Calculated properties

| Compound | Space group | System | Theory | Remark | Substitutional energy [eV] |
|---|---|---|---|---|---|
| orthorhombic ordered Sc0.75In0.25N | #69 | O substituting for N (site 2 of 3), 1 out of 16 | DFT-PBEsol | doubtful: it includes the strain energy of another functional's geometry | -2.46 |
| cubic NaCu2 | #227 | Cd substituting for Cu, 1 out of 16 | DFT-PBEsol | - | -0.21 |
| monoclinic In2Ga2AlAs5 | #8 | Sn substituting for In (site 1 of 2), 1 out of 6 | DFT (LDA) | doubtful: it includes the strain energy of another functional's geometry | 0.73 |
| Cu2ZnSnS4 | I-4 | V substituting for Sn, 1 in 4 | PET-OMat-S (machine-learned potential) | - | -0.76 |